Computed values

LDA (VWN) run on monoclinic Cr2TiZrN4 (space group No. 10) finished: magnetic moment per atom = 0.50 μB/atom